DFT results

SrMn2Si2 (space group Fmmm) | HSE03 | D(E) averaged from about 0.4 eV below to about 0.4 eV above EF: 0.311 states/eV per atom | near-EF spin polarization: -7.57 % | maximum local spin moment: 4.162 Bohr magnetons